DFT results

* gaseous Co(CO)2(NO)(OH2), name: aquadicarbonyl(nitrosyl)cobalt: ωB97M-V//ωB97X-D3(BJ) (remark: spin-contaminated) Co 3d weight in the hole orbital created by vertical ionization 46 %, N 2p weight in the hole orbital created by vertical ionization 22 %, O 2p weight in the hole orbital created by vertical ionization 20 %, C 2p weight in the hole orbital created by vertical ionization 9 %, root-mean-square radius of the orbital emptied on vertical ionisation 1.6 Å
* α-cristobalite SiO2(101) with 4.9 single silanols per nm², band of the bend of OH bonded to Si (the lower in wavenumber of 2 such; one mode per cell) at the reacting site after the step O-HfCl3* + tBuOH → O-HfCl2(OtBu)* + HCl (earlier: HfCl4 binds at O-H and loses Cl as HCl), 1.6 nm² cell: rev-vdW-DF2 (remark: not checked against measurements; the product may have lower forms) IR band intensity per simulation cell (electric field along the surface normal) 81 km/mol
* a-In–Ga–Zn–O with cation ratio In:Ga:Zn = 1:3:6, Ga atom (bonded to 4 O; 3.26 Å from the defect) at an O vacancy (charge +2; the missing O was bonded to 2 Ga and 2 Zn; nearest metals Zn at 2.1 Å, Ga at 2.5 Å, Zn at 2.5 Å, Ga at 3.3 Å and Ga at 3.3 Å): HSE06 on r2SCAN geometries (remark: such values missed their lab check; a learned potential made the glass; includes a lasting rearrangement of the glass) C_Q(⁷¹Ga) 9.6 MHz
* polar orthorhombic (Pca21) HfO2 with Ba on 3.12% of the cation sites and Nb on 6.25% of the cation sites, stress-free, one quasi-random Hf29Nb2BaO64 cell, uniform polarization reversal with the polar and spacer layers swapping roles: DFT-r2SCAN (remark: the same calculation in r2SCAN+rVV10 missed its lab check; another path to the same state is lower; real films switch at far lower fields) homogeneous-switching coercive field from the path's steepest slope, forward 10.7 MV/cm, intrinsic Ec from the steepest slope of the path (backward) 12.7 MV/cm
* the gas-phase oxidative addition RhCl(CO)2 + GeH4 → RhH(GeH3)Cl(CO)2: PW6B95-D3(BJ)//ωB97X-D3(BJ) (remark: the same calculation in ωB97M-V missed its lab check on activation energies) relative enthalpy ΔH of the singlet TS in step 2 of 2 at 298 K (separated reactants as zero) -68.4 kJ mol⁻¹
* 4H-silicon carbide, silicon–chlorine defect pair (Si_C–Cl_C), 4H polytype, charge +2, Cs symmetry, atom: the defect's Si, with 4 Si as neighbours: DFT-r2SCAN highest single-atom vibrational wavenumber with all other atoms frozen 557 cm⁻¹, Einstein wavenumber along the intermediate principal axis (all other atoms fixed) 534 cm⁻¹, Einstein wavenumber along the softest principal axis (all other atoms fixed) 474 cm⁻¹
* zirconium nitride (ZrN) (Fm-3m, no. 225), substitutional indium on the nitrogen site: DFT-r2SCAN QTAIM atomic charge q(In) -1.35 e, local magnetic moment on In 0 Bohr magnetons, V_rel 21.5 Å^3, shortest In-Zr interatomic distance 2.54 Å, shortest In-N interatomic distance 3.30 Å
* monoclinic hafnium oxide, silicon–silicon defect pair (Si_Hf–Si_Hf), total magnetization (μB): 0 for q = -2, 1 for q = -3, metastable minimum for q = -2: DFT-HSE06 (remark: a lower electronic state was found; one charge is never the lowest (negative U); the pair isn't bound at some charges; such energies were too low in their lab check) vertical excitation energy from the defect level to the CBM, initial charge state -3 2.36 eV
* a regular Si-O bond near the interface of SiO2 on Si(001), 0.7 Å into the amorphous SiO2 from interface 1, total charge 0, reaction: Si-O + NH3 → Si-NH2 + H-O: HISS (remark: one path at one site in one model; the bonds that change differ from those named; not checked against measurements) energy barrier from the initial state to the transition state 2.54 eV, ETS − EFS 0.69 eV, reaction energy 1.85 eV
* Mo/Si-terminated tetragonal MoSi2(110) with one Si atom 2.3 Å below the surface replaced by Pt: RPBE on rescaled rev-vdW-DF2 geometries (remark: the same calculation in rev-vdW-DF2 missed its lab check on pure metals) ΔE_sub (Pt from Pt(s), Si to Si(s)) 1.91 eV, energy change on moving the impurity to this site from an equivalent site 4.5 Å below the surface -0.28 eV
* SiH2I2* → SiH2I* + I* on Ni/Si-terminated NiSi(111) with 1.9 Me-amd per nm², 1.54 nm² cell, Me-amd: N,N'-dimethylacetamidinate: rev-vdW-DF2 (remark: the saddle has no imaginary mode on a rigid slab; the layer rearranges into a higher form than its reference, and a lower one may exist; the search may have missed a lower arrangement of the layer; the barrier may be too low, as DFT didn't follow the whole path) I-Si bond length in the transition state (breaking bond) 2.73 Å, net Bader charge on the adsorbate in the activated complex -0.77 e
* hydroxyl-covered hexagonal La2O3(0001) bearing 10.0 OH groups per square nanometer, Hf atom (in C7H12HfNO; bonded to O, N and 5 C, and to 3 O of the surface) of the adsorbed product of the step O-Hf(C5H5)(NMe2)2* + H2O → O-Hf(C5H5)(NMe2)(OH)* + HNMe2 (earlier: HfCp(NMe2)3 binds at O-H and loses NMe2 as HNMe2), adsorbed at an areal density of 0.83/nm²: r2SCAN on r2SCAN+rVV10 geometries (remark: one of several forms of this termination; the surface is metastable, as it has a lower form; the product may have lower forms) Bader atomic charge q(Hf) in the electronic ground state 2.51 e